First-principles data

LaNiBN (space group P4/nmm), +1.5% biaxial strain in the (100) plane by PET-MAD-S 1.6 (machine-learned potential) -> energy relative to the unstrained cell 3.618 meV/atom, mean in-plane stress, positive in tension 2.993 GPa
Ca$_{2}$ZnO$_{2}$Cl$_{2}$ (space group I4/mmm) by PBEsol+D3 -> volume 16 Å³/atom
Co3Pt2Cu2 (space group I4/mmm) by PET-OMat-S (machine-learned potential) -> elastic constant C44 108.6 GPa, Poisson's ratio (Hill average) 0.310, longitudinal speed of sound in a polycrystal 4.759 km/s, transverse speed of sound in a polycrystal 2.497 km/s, elastic Debye temperature 357.0 K
MgZnO$_{2}$ (space group Pmn2$_{1}$) by DFT-PBE -> energy of formation -2.0 eV/atom
GdErV$_{2}$O$_{8}$ (space group I-4m2), +1.2% shear, axes [110] and [001] by DFT-PBE -> net moment 0.8 μB/atom
Mg$_{3}$ZnSi$_{2}$O$_{8}$ (space group R-3m), +2.4% (0001) biaxial strain by DFT-PBE -> lattice constant a 5.942 Å, lattice constant c 13.84 Å, density 3.795 g/cm³, mean distance to the nearest neighbour 1.809 Å, shortest distance from Si to its first shell of neighbours 1.684 Å, longest distance from Si to its first shell of neighbours 1.693 Å
CuPt-ordered InGaP$_{2}$ (space group R3m) by DFT-PBEsol -> lowest optical phonon at the zone centre (negative if imaginary) 62.13 cm⁻¹
InGaBiBr (space group P6$_{3}$mc) by PBE+D3(BJ) -> energy of formation -0.2 eV/atom